Computed values

Task: estimate the r2SCAN result for alpha-ThC2.
Answer: Th 6d electron count per atom (filled states) 2.3, Th 6d-band center vs. EF (occupied states) -3.84 eV, Th 5f electron count per atom (filled states) 0.6, Th 5f-band center vs. EF (occupied states) -2.37 eV, C 2p electron count per atom (filled states) 3.0 and C 2p-band center vs. EF (occupied states) -4.56 eV

Task: estimate the r2SCAN result for Cu4SrAsP2 in P4/mmm, no. 123.
Answer: P 3p electron count per atom (filled states) 4.2 and P 3p-band center vs. EF (occupied states) -4.29 eV

Q: What does r2SCAN give for Ba2Cu2Cd2S5 in C2/m?
A: The Ba 5p electron count per atom (filled states) is 6.0, the occupied Ba 5p band centre relative to the VBM is -13.11 eV, the Cu 3d electron count per atom (filled states) is 9.8, the occupied Cu 3d band centre relative to the VBM is -1.85 eV, the Cd 4d electron count per atom (filled states) is 10 and the occupied Cd 4d band centre relative to the VBM is -8.76 eV.

Task: estimate the r²SCAN+rVV10 result for C15H13ClO5 in P-1.
Answer: C 2p electron count per atom (filled states) 2.6, occupied C 2p band centre relative to the VBM -5.35 eV, H 1s electron count per atom (filled states) 0.7, occupied H 1s band centre relative to the VBM -5.56 eV, O 2p electron count per atom (filled states) 4.3 and occupied O 2p band centre relative to the VBM -4.69 eV

Q: What does r2SCAN give for Ca2ScRh4As3 in P-4m2?
A: The Sc 3d electron count per atom (filled states) is 1.9, the Sc 3d-band center vs. EF (occupied states) is -2.59 eV, the Rh 4d electron count per atom (filled states) is 8.4, the Rh 4d-band center vs. EF (occupied states) is -2.75 eV, the As 4s electron count per atom (filled states) is 1.6 and the As 4s-band center vs. EF (occupied states) is -12.03 eV.

Q: What does r2SCAN give for CaAuGaAl in Amm2?
A: The Al 3p electron count per atom (filled states) is 2.5 and the Al 3p-band center vs. EF (occupied states) is -3.07 eV.

Task: estimate the r²SCAN+U result for PuCa3Cs4Cl12 in Im-3m, no. 229.
Answer: Cs 5p electron count per atom (filled states) 6.0, occupied Cs 5p band centre relative to the VBM -10.86 eV, Pu 6d electron count per atom (filled states) 1.0, occupied Pu 6d band centre relative to the VBM -6.29 eV, Pu 5f electron count per atom (filled states) 6.0 and occupied Pu 5f band centre relative to the VBM -0.34 eV

Q: What does r2SCAN give for tetragonal spinel LiZnNbO4 in P4322?
A: The Zn 3d electron count per atom (filled states) is 9.9, the occupied Zn 3d band centre relative to the VBM is -4.07 eV, the Nb 4d electron count per atom (filled states) is 2.5, the occupied Nb 4d band centre relative to the VBM is -3.50 eV, the O 2p electron count per atom (filled states) is 5.0 and the occupied O 2p band centre relative to the VBM is -2.19 eV.